First-principles data

PBEsol run on Au3AgLa4 (space group #6) finished: DOS near E_F (about ±0.4 eV) = 0.877 states/eV per atom, formation energy referenced to the Pnma phases of LaAu and LaAg = -2.824 meV atom⁻¹
r2SCAN+SOC run on Ga4CuPt3Ca2 (space group #115), substitutional Na impurity at the Ca site (Na_Ca), 1 in every 8 substituted finished: DOS near E_F (about ±0.4 eV) = 0.426 states/eV per atom
HISS run on Ni7CoGe4 (space group #6), neutral Ni vacancy (V_Ni) (site 3 of 7), supercell of 24 atoms finished: DOS near E_F (about ±0.4 eV) = 0.285 states/eV per atom
mBEEF run on ZnIrMg4 (space group #87), substitutional Rh impurity at the Ir site (Rh_Ir), 1 in every 10 substituted finished: DOS near E_F (about ±0.4 eV) = 0.420 states/eV per atom
PBEsol run on PtAu15 (space group P-6m2), neutral Pt-on-Au antisite (site 5 of 5), 32-atom cell finished: DOS near E_F (about ±0.4 eV) = 0.353 states/eV per atom
BEEF-vdW run on Al5CuCo4 (space group #123), substitutional Sn impurity at the Al site (Sn_Al) (site 1 of 3), 20% Sn doping finished: DOS near E_F (about ±0.4 eV) = 0.524 states/eV per atom
r2SCAN+SOC run on Pd3V13 (space group #38), neutral vanadium vacancy (Vac_V) (site 3 of 7), supercell of 32 atoms finished: DOS near E_F (about ±0.4 eV) = 1.069 states/eV per atom
rev-vdW-DF2 run on NiAs-type ScTe (space group P63/mmc), W substituting for Sc, 25% W finished: DOS near E_F (about ±0.4 eV) = 0.793 states/eV per atom
PBEsol run on NiV12Si3 (space group #47), neutral Si vacancy (Vac_Si) (site 2 of 2), supercell of 32 atoms finished: DOS near E_F (about ±0.4 eV) = 1.201 states/eV per atom
r2SCAN run on Y3MgN (space group #221) finished: DOS near E_F (about ±0.4 eV) = 0.794 states/eV per atom
HSE06 run on SbTe5 (space group P2/m) finished: DOS near E_F (about ±0.4 eV) = 0.360 states/eV per atom
HSE06 run on Ir3Ti (space group #194), substitutional Nb impurity at the Ti site (Nb_Ti), 1 in every 6 substituted finished: DOS near E_F (about ±0.4 eV) = 0.506 states/eV per atom
HSE06 run on Pt3RhZr2Si4 (space group #115), substitutional W impurity at the Zr site (W_Zr), 1 in every 8 substituted finished: DOS near E_F (about ±0.4 eV) = 0.234 states/eV per atom
HSE06 run on Ti2Hf5C7 (space group #12), neutral Hf vacancy (V_Hf) (site 1 of 3), supercell of 42 atoms finished: DOS near E_F (about ±0.4 eV) = 0.204 states/eV per atom
HSE06 run on V6WGe (space group Amm2), neutral Ge-on-V antisite (site 3 of 4), 32-atom cell finished: DOS near E_F (about ±0.4 eV) = 0.669 states/eV per atom
r2SCAN+SOC run on nickel(II) telluride (space group #160), substitutional P impurity at the Te site (P_Te), 1 in every 15 substituted finished: DOS near E_F (about ±0.4 eV) = 0.502 states/eV per atom
PBEsol run on Ca4MgAg (space group P4/mmm), Au substituting for Ag, 1 in 4 finished: DOS near E_F (about ±0.4 eV) = 0.894 states/eV per atom
AM05 run on Pd2CuSn (space group P4/mmm) finished: DOS near E_F (about ±0.4 eV) = 0.413 states/eV per atom
r2SCAN+rVV10 run on TaVO4 (space group #119), substitutional Ni impurity at the vanadium site (Ni_V), 1 in every 5 substituted finished: DOS near E_F (about ±0.4 eV) = 0.158 states/eV per atom, spin polarization near the Fermi level = 92.24 %, total magnetic moment per cell = 8.998 Bohr magnetons, largest on-site spin moment = 1.661 Bohr magnetons
SOGGA run on U2W (space group I4/mmm), neutral U vacancy, 27-atom cell finished: DOS near E_F (about ±0.4 eV) = 2.075 states/eV per atom
HSE06 run on ordered SrZn2In0.5Al1.5 (space group #21), substitutional Li impurity at the Zn site (Li_Zn) (site 2 of 3), 1 in every 12 substituted finished: DOS near E_F (about ±0.4 eV) = 0.346 states/eV per atom
PBEsol run on Hf6PtGe2 (space group P31m), Ag substituting for Pt, 1 in 6 finished: DOS near E_F (about ±0.4 eV) = 0.830 states/eV per atom
r2SCAN-L run on Bi4Sn2In5 (space group #10), neutral In vacancy (V_In) (site 2 of 3), supercell of 33 atoms (remark: doubtful) finished: DOS near E_F (about ±0.4 eV) = 0.488 states/eV per atom
optB88-vdW run on Ga2NAs (space group #160) (remark: doubtful) finished: DOS near E_F (about ±0.4 eV) = 0.119 states/eV per atom
vdW-DF-C09 run on MoTa2N3 (space group #187), substitutional P impurity at the N site (P_N) (next to 6 Ta), 1 in every 12 substituted finished: DOS near E_F (about ±0.4 eV) = 0.332 states/eV per atom
HSE06 run on AlAuY (space group #62) finished: DOS near E_F (about ±0.4 eV) = 0.408 states/eV per atom
WC run on PdPtSb2 (space group P-3m1), Sn substituting for Sb, 1 in 18 finished: DOS near E_F (about ±0.4 eV) = 0.510 states/eV per atom
rSCAN run on Ti3Si2 (space group #127) finished: DOS near E_F (about ±0.4 eV) = 0.749 states/eV per atom
HSE12 run on Hf5Te4 (space group #87), substitutional Ba impurity at the Hf site (Ba_Hf) (12-fold site), 1 in every 15 substituted finished: DOS near E_F (about ±0.4 eV) = 0.429 states/eV per atom
r2SCAN run on K2NiF4-type VSr2O4, substitutional Ca impurity at the Sr site (Ca_Sr), 1 in every 10 substituted finished: DOS near E_F (about ±0.4 eV) = 0.253 states/eV per atom, spin polarization near the Fermi level = 94.47 %, total magnetic moment per cell = 4.997 Bohr magnetons, largest on-site spin moment = 0.993 Bohr magnetons
r2SCAN+D3(BJ) run on Al2Pd (space group #225), substitutional Ru impurity at the Al site (Ru_Al), 1 in every 32 substituted (remark: doubtful) finished: DOS near E_F (about ±0.4 eV) = 0.378 states/eV per atom
TM run on WCrMn4 (space group F-43m) finished: DOS near E_F (about ±0.4 eV) = 1.367 states/eV per atom